According to rev-vdW-DF2, nickel adatom on the silicon-terminated NiSi2(111) surface has a shortest Ni–Si bond length between adsorbate and surface of 2.20 Å and a minimum Ni(ads)-Ni(surf) bond distance of 2.57 Å.
According to DFT (r2SCAN), V_O defect in the interface region of a-HfO2 on a-InGaZn4O7 (1.8 Å into the amorphous HfO2 from interface 2, total charge +2, reaction: H in the O vacancy + H on a nearby anion → the vacancy + H2) (remark: one path at one site in one model; the products have a lower arrangement; only H's modes are counted; not checked against measurements) has a ΔE_ZPE‡ (forward, H) of -0.104 eV, a ZPE correction to the forward barrier (D) of -0.074 eV, a ZPE correction to the reverse activation energy (H) of -0.087 eV, a ΔZPE of the reverse barrier with deuterium of -0.062 eV, a zero-point energy correction to the reaction energy, with hydrogen of -0.017 eV and a zero-point energy correction to the reaction energy, with deuterium of -0.012 eV.
According to r2SCAN+rVV10//rev-vdW-DF2, the surface reaction NH3(ads) + Cl(ads) → NH2(ads) + HCl(ads) on Mo(110) bearing 8.9 preadsorbed Cl per nm² (supercell area of 1.12 nm²) (remark: not checked against measurements; the layer rearranges into a higher form than its reference, and a lower one may exist) has a ΔE of reaction with adsorbates at infinite separation of 0.92 eV.
At the ωB97M-V//ωB97X-D3(BJ) level, loss of CO from gas-phase IrF(CO)⁺ to form IrF⁺ (remark: not checked against measurements) shows a reaction energy for dissociation at 0 K of 2.28 eV.
At the DFT (r2SCAN) level, C (Fd-3m, cubic) (under uniaxial tension along [111], all other stress components relaxed) shows a smallest carbon–carbon separation at maximum stress between atoms that were neighbours at zero strain of 1.54 Å and a length of the longest original C–C bond at the stress maximum of 1.79 Å.
At the TASK on r2SCAN geometries level, InP (F-43m) with Si on 1.56% of the P sites (3.1×10²⁰ cm⁻³) (periodic array of neutral dopants, at the undoped r2SCAN+rVV10 lattice, no spin-orbit coupling) (remark: the same calculation in HSE06 missed its lab check) shows a blue shift of the absorption edge of 0.126 eV, an optical (conductivity) effective mass of holes of 0.546 m₀ and a bare free-carrier plasmon energy of 0.880 eV.
According to DFT-PBEsol, N migration by the interstitial mechanism in alpha-Ti (P63/mmc) (path: the lowest for long-range travel) (remark: this method missed its lab check) has an Em(ΔV/V0 = -1.5%, hydrostatic strain) of 2.372 eV, an Em(ΔV/V0 = +1.5%, hydrostatic strain) of 2.358 eV, a migration energy at -2% biaxial strain in the (001) plane of 2.463 eV, a migration energy at +2% biaxial strain in the (001) plane of 2.201 eV, an Em under [100] uniaxial stress at -1% strain (most favourable orientation) of 2.328 eV and an Em under [100] uniaxial stress at +1% strain (most favourable orientation) of 2.266 eV.
According to LAK on r2SCAN geometries, an O atom (bonded to 1 In and 2 Ga; 3.97 Å from the defect) at an O vacancy holding two H (charge +2; as one H on metal and a hydroxyl; the missing O was bonded to 1 Ga and 3 Zn; nearest metals Ga at 1.7 Å, Zn at 2.1 Å, Zn at 2.2 Å, Zn at 2.7 Å and Ga at 3.0 Å) in amorphous In-Ga-Zn-O (In:Ga:Zn = 1:3:2) (remark: such values missed their lab check; a learned potential made the glass; includes a lasting rearrangement of the glass) has a ¹⁷O QCC (C_Q) of 5.34 MHz.
At the HSE06-D3(BJ)//r2SCAN+rVV10 level, the etch step (*Si)(*SiH)2SiH + HCl(g) → (*Si)(*SiH)2SiCl + H2(g) (HCl replacing H) on Si(110) with a monolayer of H (one on each outermost Si atom) (cell area 1.25 nm²) (remark: its k-points omit Γ, so the gap may be too wide) shows a calculated electronic band gap of the thin slab prior to the step, with surface states included of 2.51 eV, a highest occupied orbital energy of the initial slab on the absolute vacuum scale of -5.54 eV, a lowest unoccupied orbital energy of the initial slab on the absolute vacuum scale of -3.03 eV, a calculated HOMO–LUMO gap of the thin slab at the transition state, including surface states of 2.42 eV, a calculated thin-slab band gap including surface states after the reaction step and removal of any gaseous product of 2.52 eV and a vacuum-aligned highest occupied level of the product slab, free of gaseous products of -5.71 eV.
At the r2SCAN on r2SCAN+rVV10 geometries level, an Al atom (bonded to 2 C and Cl, and to 3 Ir of the surface) of intact adsorbed AlMe2Cl on clean Ir(111) (surface coverage 0.98 nm⁻²) (remark: partly dissociated, with a bond stretched by over 18%) shows a Q_Bader of Al (ground state) of 2.23 e, a net Bader charge of the core-ionized aluminum atom, core-hole charge included of 1.82 e and a gain in QTAIM electron population of the adsorbate due to the core hole (exaggerates the charge transfer) of 1.15.
According to DFT (r2SCAN), Sn on Hf's site next to interstitial N in monoclinic HfO2 (P21/c) (charge +3, C1 symmetry, atom: the defect's N, with 3 O, 1 Sn and 2 Hf as neighbours) (remark: the structure may be metastable in r2SCAN) has a highest single-atom vibrational wavenumber with all other atoms frozen of 921 1/cm, an Einstein wavenumber along the intermediate principal axis (all other atoms fixed) of 732 1/cm and an Einstein wavenumber along the softest principal axis (all other atoms fixed) of 671 1/cm.
At the r2SCAN-D4//ωB97X-D3(BJ) level, the gas-phase dissociative ionization e⁻ + AlH(OMe)2 → Al(OMe)2⁺ + H + 2 e⁻ (remark: not checked against measurements) shows a thermochemical reaction threshold ΔE(0 K) of 10.46 eV.
At the hybrid DFT (HSE06) level, the Ge_{Mg} defect in MgO (most stable geometry for each charge state) (remark: not checked against measurements) shows a defect relaxation volume for q = 0 of 9.5 Å^3, a slope of the defect formation energy versus biaxial strain in the (001) plane (tensile positive) for charge state 0 of -135 meV/% and a slope of defect formation energy vs. axial tensile strain, uniaxial stress in the [110] direction, q = 0 of -64 meV/%.
At the PBE0-D3(BJ) level, gaseous BCl3(NH3) shows a R(B-Cl), central atom-ligand of 1.828 Å, a R(B-N), central atom-ligand of 1.612 Å, a q_IAO of the central B of 0.15 e and a Bader charge of the central B atom of 2.06 e.
According to r2SCAN on HSE06 geometries, the Cu_{Ga} defect in GaN (charge 0, spin 1, about Cs symmetry, nucleus: Ga with 4 N at 1.91 to 1.95 Å, 3.22 Å from the atom with the most spin, mean of 2 alike) (remark: the isotropic part lacks core polarization; in a test radical the isotropic part was over 25% off the all-electron value) has an A_iso(⁶⁹Ga) of -11.7 MHz and a dipolar hyperfine coupling T(⁶⁹Ga) (A∥ = A_iso + 2T) of 0.65 MHz.
At the hybrid DFT (HSE06) level, Al on Si's site next to interstitial O in β-Si3N4 (P63/m) (in its lowest form at each charge) (remark: the supercell may bias an open shell's anisotropy; not checked against measurements) shows a CTL (0/-1) referenced to the valence band edge, cell volume changed hydrostatically by -1.5% of 0.700 eV, a CTL (0/-1) referenced to the valence band edge, cell volume changed hydrostatically by +1.5% of 0.711 eV, a (0/-1) charge transition level above the VBM at -2% biaxial strain in the (001) plane of 0.632 eV, a (0/-1) charge transition level above the VBM at +2% biaxial strain in the (001) plane of 0.759 eV, a (0/-1) charge transition level above the VBM at -1% strain under uniaxial stress along [100], most favorable defect orientation of 0.674 eV and a (0/-1) charge transition level above the VBM at +1% strain under uniaxial stress along [100], most favorable defect orientation of 0.665 eV.
According to B2GP-PLYP-D3(BJ)//ωB97X-D3(BJ), the gas-phase dissociative electron attachment e⁻ + SnCl3(SMe) → SnCl2(SMe)⁻ + Cl (remark: not checked against measurements) has a thermochemical reaction threshold ΔE(0 K) of -0.13 eV.
According to transition-state theory on r2SCAN+rVV10 with rev-vdW-DF2's prefactor, an adsorbed W monomer on clean θ-TaN(0001) (Ta-terminated) (remark: this method missed its lab check on barriers; the slab's magnetism may be an artefact) has a rate constant k_hop(25 °C) per path, easiest direction of 670000 s⁻¹, a rate constant k_hop(100 °C) per path, easiest direction of 1.3e+07 s⁻¹, a rate constant k_hop(250 °C) per path, easiest direction of 3.9e+08 s⁻¹ and a rate constant k_hop(400 °C) per path, easiest direction of 2.6e+09 s⁻¹.
According to optB88-vdW//rev-vdW-DF2, the reaction Mo((CH3)3CN)(NH)* → Mo((CH3)3CN)* + NH* on Mo/N-terminated β-Mo2N(001) (remark: the same calculation in rev-vdW-DF2 missed its lab check; the program warned about an electronic state) has a transition-state energy relative to the adsorbed reactant of 1.51 eV.
According to DFT (r2SCAN), GaAs (F-43m) (under a constant hydrostatic pressure of 4 GPa, in tension along [100], other stresses relaxed, stress and strain counted from the hydrostatic state) has a true stress σ at a tensile strain of 15% of 15.3 GPa, a true stress σ at a tensile strain of 17.5% of 17.7 GPa, a true stress σ at a tensile strain of 20% of 19.8 GPa, a true stress σ at a tensile strain of 22.5% of 21.4 GPa, a true stress σ at a tensile strain of 25% of 22.6 GPa and a true stress σ at a tensile strain of 27.5% of 23.5 GPa.
At the harmonic transition-state theory on optB88-vdW//rev-vdW-DF2 level, the reaction CH3NC(CH3)NCH* → CH3NC(CH3)NC* + H* on Cu(111) (remark: the same calculation in rev-vdW-DF2 missed its lab check on barriers) shows a log10 k_fwd (s⁻¹) at 200 °C of 4.5, a log10 k_fwd (s⁻¹) at 300 °C of 6.1, a log10 k_fwd (s⁻¹) at 400 °C of 7.3 and a log10 of the reverse reaction rate per site in s⁻¹ at unit coverages and 300 °C of 6.5.
At the r2SCAN with semicore states level, an O atom (bonded to 2 In and 1 Ga at 1.87 to 2.09 Å) in amorphous In-Ga oxide (In:Ga = 1:2) (defect-free, quenched sample 2) (remark: such values missed their lab check; a learned potential made the glass) shows a ¹⁷O QCC (C_Q) of 5.11 MHz.
At the hybrid DFT (HSE06) level, a two-Si-backed N dangling-bond trap near Si3N4 on polar-face GaN (3.3 Å into the amorphous Si3N4 from interface 1, the Ga face, (0001), of GaN against Si3N4, total charge +1, reaction: N-H + H on an anion → bare N + H2) (remark: one path at one site in one model; not checked against measurements) shows an E(initial) − E(neutral DB) − E(H2, gas) − E(hole at GaN VBM) of -4.46 eV.
At the ωB97X-D3(BJ) level, the product complex for the gas-phase ligand-exchange reaction Nb(CH3O)5 + Si2H6 → NbH(CH3O)4 + CH3OSiH2SiH3 (total electron spin 0) shows a ΔS with respect to the free reactants at 298 K and 1 bar of -185.3 J/(mol K), an O–Si bond length (additional bond between the reactants) of 2.04 Å, an O–Si Mayer BO (additional inter-reactant bond) of 0.40 and a sum of Hirshfeld charges on the atoms of the first reactant of 0.19 e.